Calculated properties

formula	case	theory	remark	total electron-impact ionization cross section at 100 eV [Å²]	total electron-impact ionization cross section at 200 eV [Å²]	total electron-impact ionization cross section at 500 eV [Å²]	total electron-impact ionization cross section at 1000 eV [Å²]
gaseous ZnHCl	name: chlorohydridozinc	binary-encounter-Bethe (BEB) theory on G0W0 levels//ωB97X-D3(BJ)	not checked against measurements	6.70	5.59	3.59	2.30